Computed values

amorphous Al2O3 surface at a coverage of 7.2 OH per nm², C atom (in a molecule with no bond to the surface; bonded to H, 2 C and Ru; one of 5 alike) of intact adsorbed (2,4-dimethylpentadienyl)(ethylcyclopentadienyl)ruthenium, surface coverage 0.90 nm⁻² | HSE06 ΔSCF on r2SCAN+rVV10 geometries (remark: not checked against measurements; one small patch, and a learned potential made the glass; the surface is metastable, as it has a lower form) | core-level C 1s binding-energy shift (relative to C bonded to H, 2 C and Ru in gaseous Ru(EtCp)(dmpd), a mean over 5 such atoms): -0.21 eV
hydroxylated m-ZrO2 ((-111)) with surface densities of 2.3 terminal OH, 2.3 bridging OH and 2.3 H2O per nm², reaction O-H* + MgCp2 → O-Mg(C5H5)* + CpH (first ligand exchange), 1.33 nm² slab cell | r2SCAN+rVV10 (remark: this method missed its lab check on barriers; a higher saddle may lie on the way) | transition-state energy (relative to the separated reactants): -0.92 eV | reverse barrier (from the adsorbed products): 0.74 eV
amorphous Ga-Zn oxide (Ga:Zn = 5:1), O atom (bonded to 4 Ga; to 3 Ga without the defect; 3.12 Å from the defect) at an O vacancy (charge +2; the missing O was bonded to 3 Ga; nearest metals Ga at 1.8 Å, Ga at 2.4 Å, Ga at 2.6 Å, Ga at 2.9 Å and Ga at 3.3 Å) | HSE06 on r2SCAN geometries (remark: such values missed their lab check; a learned potential made the glass; includes a lasting rearrangement of the glass; the sign means little, as η is near 1) | quadrupole coupling C_Q of ¹⁷O: 1.35 MHz
single Sb atom adsorbed on Ir(111) | RPBE (remark: not checked against measurements) | adsorption energy from the free atom (negative if bound): -3.987 eV
S at the (20-21)[1-210] symmetric tilt grain boundary in hcp Ru, one solute atom per 0.72 nm² | r2SCAN (remark: only its sign was checked against measurements; the host has moments that may be an artifact) | Rice-Wang change in the work of separation per solute atom (negative if embrittling) (solute left where the cleavage finds it): -2.54 eV | change in the work of separation per area (solute left where the cleavage finds it): -0.57 J/m²
amorphous multicomponent oxide with In, Ga and Zn cations in a mole ratio of 2:1:3, O atom (bonded to 2 Ga and 1 Zn at 1.81 to 1.99 Å), quenched structure 3, no defects | r2SCAN with semicore states (remark: such values missed their lab check; a learned potential made the glass) | quadrupole coupling C_Q of ¹⁷O: 4.96 MHz
transport of a substitutional Nb atom with an accompanying vacancy on the Al sublattice along the Σ3 (112)[1-10] symmetric tilt grain boundary of CsCl-prototype IrAl | PBEsol (remark: not checked against measurements; a path might leave an antisite behind) | migration barrier (along [1-10]): 2.88 eV | migration barrier in the easiest direction minus the bulk's: -0.93 eV | migration barrier in the easiest direction minus the bulk's, plus the segregation energy: -1.44 eV
a regular Hf-O bond near the interface of HfO2 on Ge(001), 1.8 Å into the amorphous HfO2 from interface 1, the upper (001) face of Ge against HfO2, total charge 0, reaction: among the atoms of Hf-O + H2O, a step that breaks Ge-Ge, O-Hf, O-Hf, Hf-O and O-H and forms Ge-O, Hf-O, Hf-O and O-H | r2SCAN+rVV10 + transition-state theory with a kT/h prefactor (remark: one path at one site in one model; a more direct path may be much lower; an end point may not be fully relaxed; the path dips below its start; r2SCAN's zero-point terms may not suit the hybrids; not checked against measurements) | log10 of the zero-point-corrected forward rate per second (at 125 °C): -5.5 | log10 of the zero-point-corrected forward rate per second (at 400 °C): 2.3
aqueous oxidation of the Si-Si bond of SiH-Si at a corner of a ten-atom cage cut from silicon and capped with H, as on a (111) face (a cluster model of silicon) by peracetic acid with HF, 3 extra waters included explicitly, relative to the preassociated etchant at 1 M, multistep oxidation path | r2SCAN-D4/SMD//B3LYP-D4 (remark: this method missed its lab check) | Gibbs energy barrier at 25 °C (largest rise from the reactants or any minimum reached first): 99.7 kJ/mol | log10 of the Eyring rate per bond in s⁻¹ (25 °C, 1 mol/L of preassociated etchant): -4.7
beta-Si3N4, silicon-site boron adjacent to silicon-site titanium, spin-1/2 center with charge 0, near-Cs symmetry | r2SCAN on HSE06 geometries | net spin on all the B atoms: -0.01 electrons | net spin on all the N atoms: 1.03 electrons | net spin on all the Si atoms: 0.00 electrons | net spin on all the Ti atoms: -0.02 electrons
amorphous In-Zn-O with In:Zn = 1:3, In atom (bonded to 5 O at 2.10 to 2.24 Å), quenched structure 6, no defects | r2SCAN with semicore states (remark: such values missed their lab check, which had only other elements; a learned potential made the glass) | quadrupole coupling C_Q of ¹¹⁵In: 96 MHz
Ni(CH2CHCH2)Cp adsorbed on Ni-terminated δ-Ni2Si(100) (axes b < a < c) precovered with 2.9 N(CH3)2 per nm², simulation cell of 1.05 nm² in the surface plane | optB88-vdW//rev-vdW-DF2 (remark: the same calculation in rev-vdW-DF2 missed its lab check on clean surfaces) | formation energy (against Ni(CH2CHCH2)Cp(g)): -1.21 eV
homogeneous gas reaction in which SiHBr3 and AlH3 swap ligands to yield SiH2Br2 and AlH2Br | ωB97M-V//ωB97X-D3(BJ) (remark: not checked against measurements) | activation enthalpy at 298 K (from separated reactants, singlet path): 7.0 kJ/mol
Si2H6 adsorbed on Ru/Si-terminated CsCl-type RuSi(110) precovered with 14.4 Si per nm², 0.97 nm² cell | optB88-vdW//rev-vdW-DF2 (remark: the same calculation in rev-vdW-DF2 missed its lab check on clean surfaces) | adsorption energy (negative if bound): -0.46 eV
Si migration along the Σ5 (310)[001] symmetric tilt grain boundary in fcc Rh | PBEsol (remark: the same calculation in r2SCAN missed its lab check) | migration barrier of the pair of substitutional Si and a vacancy on Rh sites (along [001]): 0.90 eV | migration barrier of the pair of substitutional Si and a vacancy on Rh sites (along [1-30]): 1.09 eV
nitrogen-on-oxygen substitutional defect in amorphous indium-gallium-zinc oxide (In:Ga:Zn molar ratio of 3:1:1), average over sites | HISS (remark: a learned potential made the glass; not checked against measurements, and a related check on crystals missed; the sites that gave a value needn't be typical) | reaction energy of filling the O vacancy (negative if favourable) (from ½N2, charge 0 when empty and -1 when filled, Fermi level at the conduction band minimum): 0.18 eV
bare (10-10) surface of GaN, ordered monolayer of the thiol C6HF5S (R-SH → RS* + H*, R = pentafluorophenyl, H* on a surface anion), areal density 4.06 nm⁻², 2-molecule supercell | rev-vdW-DF2 (remark: this kind of calculation missed its lab check) | monolayer thickness (from the uncoated surface's top atom to the molecules', not counting H): 7.2 Å
HF-assisted H2O2 oxidation of the Si–H bond in SiH2(SiH3)-H in water (Si cluster model), 3 extra waters included explicitly, relative to the preassociated etchant at 1 M, multistep oxidation path | LC-ωPBE-D3(BJ)/SMD//B3LYP-D4 (remark: this method missed its lab check) | Gibbs energy of the reactant complex relative to the separated reactants (25 °C): 28.0 kJ/mol | Gibbs energy of the first transition state relative to the separated reactants (Si-F forms and 2 H transfers, 25 °C): 87.8 kJ/mol | Gibbs energy of the intermediate relative to the separated reactants (adduct, 25 °C): 81.6 kJ/mol | Gibbs energy of the second transition state relative to the separated reactants (H-O forms, Si-H breaks, O-O breaks and H transfer, 25 °C): 153.6 kJ/mol | Gibbs energy of the product complex relative to the separated reactants (25 °C): -396.3 kJ/mol
restructured, hydroxylated tetragonal-phase SrTiO3(001) slab, SrO-terminated, with OH bridging pairs of Sr and lattice OH, 5.0 OH per square nanometre swapped for Br, lateral cell area of 1.21 nm² | r2SCAN+rVV10 (remark: a rebuilt layer, which a real surface needn't reach; from a provisional projection) | mean ICOHP of the intact back bonds to O before the modification (surface Sr bonded to 2 Br of the added atoms): -0.69 eV | mean ICOHP of the intact back bonds to O after the modification (surface Sr bonded to 2 Br of the added atoms): -0.66 eV
initially bare InP(110), after adsorbing 10.9 H per nm², removal of one surface atom as InH(g), 1.47 nm² cell | HSE06//r2SCAN+rVV10 (remark: not checked against measurements; a rebuilt layer, which a real surface needn't reach; an upper bound) | removal energy (at the easiest site found, with any ligands taken from the surface): 2.85 eV
single Bi adatom at a type-A step edge (square microfacet) of Au(111) | PBEsol | energy at the step's foot relative to the terrace: -0.862 eV
TS of the ligand exchange RhH(CO)4(g) + In(CH3)3(g) → Rh(CH3)(CO)4(g) + InH(CH3)2(g), singlet PES | ωB97X-D3(BJ) | In-H distance (forming bond): 1.81 Å | In-H Mayer bond order (forming bond): 0.60
the aqueous cleavage of the Al-O bond of AlCl2(H2O)-OAl(OH)2(H2O) (a cluster model of Al2O3) by OH⁻, 3 further explicit waters, etchant at 1 mol/L, hydrolysis | ωB97M-V/C-PCM//B3LYP-D4 (remark: this method missed its lab check; the metal has fewer neighbors than in many solids, so may react far more easily than its film; the metal may hold too few waters; ωB97M-V's barriers on metals are below measured ones; forms with a further bridge, which can be much lower, were left out) | Gibbs energy barrier at 25 °C (largest rise from the reactants or any minimum reached first): 37.5 kJ/mol | log10 of the Eyring rate per bond in s⁻¹ (25 °C, 1 mol/L of etchant): 6.2
amorphous Ga-Zn-O with Ga:Zn = 1:2, O atom (bonded to 2 Ga and 1 Zn at 1.84 to 1.89 Å), quenched structure 4, no defects | LAK on r2SCAN geometries (remark: such values missed their lab check; a learned potential made the glass) | quadrupole coupling C_Q of ¹⁷O: 4.64 MHz